DFT results

Formula, Space group, Functional, Remark, Result, measured
TmLu2Fe9, R-3m, r2SCAN, 4f moments left out, largest local moment 2.66 Bohr magnetons; saturation magnetic polarisation J_s 1.25 T; magnitude of the spin polarization at the Fermi level 50 %; magnetic energy difference ΔE = E_other − E_FM (lowest-energy other order) 53 meV per magnetic atom, -
As₂SO₆, P2₁2₁2, r²SCAN+D4, -, E_f -1.32 eV atom⁻¹, As2SO6 (phase not stated): formation enthalpy = -1194.3 kJ/mol (298.15 K)